Computed values

We ran r2SCAN on SmPtAl in Pnma, No. 62 (remark: metallic, and in good metals electrons carry most of the heat) and found that its electronic heat conductivity λe at room temperature by the Wiedemann–Franz–Lorenz law is 14 W/(m K), its K/G is 3.34, its longitudinal elastic wave velocity (vl) is 3.98 km/s, its transverse elastic wave velocity vt is 1.84 km/s, its average sound velocity is 2.08 km/s, its T_Debye is 226 K and its amorphous limit of the lattice thermal conductivity is 0.57 W/(m K).

We ran r2SCAN on Ti2TaB6 in P6/mmm (remark: metallic, and in good metals electrons carry most of the heat) and found that its electronic heat conductivity λe at room temperature by the Wiedemann–Franz–Lorenz law is 140 W/(m K), its K/G is 1.09, its longitudinal elastic wave velocity (vl) is 9.29 km/s, its transverse elastic wave velocity vt is 5.97 km/s, its average sound velocity is 6.56 km/s, its T_Debye is 949 K and its amorphous limit of the lattice thermal conductivity is 2.8 W/(m K).

We ran r2SCAN+rVV10 on rock-salt NdSb (remark: metallic, and in good metals electrons carry most of the heat) and found that its κe at room temperature (Wiedemann–Franz, r2SCAN) is 27 W/(m K), its K/G is 1.64, its longitudinal elastic wave velocity (vl) is 4.04 km/s, its transverse elastic wave velocity vt is 2.34 km/s, its average sound velocity is 2.60 km/s, its T_Debye is 243 K and its amorphous limit of the lattice thermal conductivity is 0.48 W/(m K).

We ran r2SCAN on LaAl2C2 in P-3m1, No. 164 (remark: metallic, and in good metals electrons carry most of the heat) and found that its electronic heat conductivity λe at room temperature by the Wiedemann–Franz–Lorenz law is 29 W/(m K), its K/G is 1.22, its longitudinal elastic wave velocity (vl) is 7.60 km/s, its transverse elastic wave velocity vt is 4.76 km/s, its average sound velocity is 5.24 km/s, its T_Debye is 647 K and its amorphous limit of the lattice thermal conductivity is 1.6 W/(m K).

We ran r2SCAN on Ti5Rh in P4/mmm, No. 123 (remark: metallic, and in good metals electrons carry most of the heat) and found that its electronic heat conductivity λe at room temperature by the Wiedemann–Franz–Lorenz law is 12 W/(m K), its K/G is 2.28, its longitudinal elastic wave velocity (vl) is 5.97 km/s, its transverse elastic wave velocity vt is 3.14 km/s, its average sound velocity is 3.51 km/s, its T_Debye is 411 K and its amorphous limit of the lattice thermal conductivity is 1.1 W/(m K).

We ran r2SCAN on LaAu in Cmcm, No. 63 (remark: metallic, and in good metals electrons carry most of the heat) and found that its electronic heat conductivity λe at room temperature by the Wiedemann–Franz–Lorenz law is 31 W/(m K), its K/G is 3.96, its longitudinal elastic wave velocity (vl) is 3.06 km/s, its transverse elastic wave velocity vt is 1.33 km/s, its average sound velocity is 1.50 km/s, its T_Debye is 148 K and its amorphous limit of the lattice thermal conductivity is 0.35 W/(m K).

When BaCu in R-3m is calculated with r2SCAN+rVV10 (remark: metallic, and in good metals electrons carry most of the heat), the κe at room temperature (Wiedemann–Franz, r2SCAN) is 23 W/(m K), the K/G is 2.33, the longitudinal elastic wave velocity (vl) is 2.47 km/s, the transverse elastic wave velocity vt is 1.29 km/s, the average sound velocity is 1.44 km/s, the T_Debye is 132 K and the amorphous limit of the lattice thermal conductivity is 0.26 W/(m K).

When Ta4AlSi in I422, No. 97 is calculated with r2SCAN (remark: metallic, and in good metals electrons carry most of the heat), the electronic heat conductivity λe at room temperature by the Wiedemann–Franz–Lorenz law is 17 W/(m K), the K/G is 1.68, the longitudinal elastic wave velocity (vl) is 5.36 km/s, the transverse elastic wave velocity vt is 3.09 km/s, the average sound velocity is 3.43 km/s, the T_Debye is 401 K and the amorphous limit of the lattice thermal conductivity is 0.99 W/(m K).

When YPd in Cmcm, No. 63 is calculated with r2SCAN (remark: metallic, and in good metals electrons carry most of the heat), the electronic heat conductivity λe at room temperature by the Wiedemann–Franz–Lorenz law is 47 W/(m K), the K/G is 3.20, the longitudinal elastic wave velocity (vl) is 4.16 km/s, the transverse elastic wave velocity vt is 1.95 km/s, the average sound velocity is 2.20 km/s, the T_Debye is 232 K and the amorphous limit of the lattice thermal conductivity is 0.57 W/(m K).

When Sr3Ag2In4 in C2/m, No. 12 is calculated with r2SCAN (remark: metallic, and in good metals electrons carry most of the heat), the electronic heat conductivity λe at room temperature by the Wiedemann–Franz–Lorenz law is 19 W/(m K), the K/G is 1.64, the longitudinal elastic wave velocity (vl) is 3.48 km/s, the transverse elastic wave velocity vt is 2.02 km/s, the average sound velocity is 2.24 km/s, the T_Debye is 218 K and the amorphous limit of the lattice thermal conductivity is 0.45 W/(m K).

When Mg2TiRh5B2 in P4/mbm, No. 127 is calculated with r2SCAN (remark: metallic, and in good metals electrons carry most of the heat), the electronic heat conductivity λe at room temperature by the Wiedemann–Franz–Lorenz law is 50 W/(m K), the K/G is 2.11, the longitudinal elastic wave velocity (vl) is 6.36 km/s, the transverse elastic wave velocity vt is 3.43 km/s, the average sound velocity is 3.83 km/s, the T_Debye is 485 K and the amorphous limit of the lattice thermal conductivity is 1.3 W/(m K).

We ran r2SCAN on TiV2C2 in R-3m, No. 166 (remark: metallic, and in good metals electrons carry most of the heat) and found that its electronic heat conductivity λe at room temperature by the Wiedemann–Franz–Lorenz law is 42 W/(m K), its K/G is 1.71, its longitudinal elastic wave velocity (vl) is 8.80 km/s, its transverse elastic wave velocity vt is 5.05 km/s, its average sound velocity is 5.61 km/s, its T_Debye is 761 K and its amorphous limit of the lattice thermal conductivity is 2.2 W/(m K).

We ran r2SCAN on YAuSn in P63mc, No. 186 (remark: metallic, and in good metals electrons carry most of the heat) and found that its electronic heat conductivity λe at room temperature by the Wiedemann–Franz–Lorenz law is 15 W/(m K), its K/G is 1.83, its longitudinal elastic wave velocity (vl) is 3.96 km/s, its transverse elastic wave velocity vt is 2.23 km/s, its average sound velocity is 2.48 km/s, its T_Debye is 257 K and its amorphous limit of the lattice thermal conductivity is 0.57 W/(m K).

We ran r2SCAN on LaPdGa2Si in Imm2, No. 44 (remark: metallic, and in good metals electrons carry most of the heat) and found that its carrier thermal conductivity LσT at room temperature calculated with PBEsol is 25 W/(m K), its K/G is 2.15, its longitudinal elastic wave velocity (vl) is 4.78 km/s, its transverse elastic wave velocity vt is 2.56 km/s, its average sound velocity is 2.86 km/s, its T_Debye is 319 K and its amorphous limit of the lattice thermal conductivity is 0.77 W/(m K).

When SrCuZnGa in R3m, No. 160 is calculated with r2SCAN (remark: metallic, and in good metals electrons carry most of the heat), the electronic heat conductivity λe at room temperature by the Wiedemann–Franz–Lorenz law is 26 W/(m K), the K/G is 2.12, the longitudinal elastic wave velocity (vl) is 4.03 km/s, the transverse elastic wave velocity vt is 2.17 km/s, the average sound velocity is 2.42 km/s, the T_Debye is 258 K and the amorphous limit of the lattice thermal conductivity is 0.60 W/(m K).

When Nb3Mo5 in Im-3m, No. 229 is calculated with r2SCAN (remark: metallic, and in good metals electrons carry most of the heat), the electronic heat conductivity λe at room temperature by the Wiedemann–Franz–Lorenz law is 160 W/(m K), the K/G is 2.46, the longitudinal elastic wave velocity (vl) is 6.18 km/s, the transverse elastic wave velocity vt is 3.17 km/s, the average sound velocity is 3.56 km/s, the T_Debye is 417 K and the amorphous limit of the lattice thermal conductivity is 1.1 W/(m K).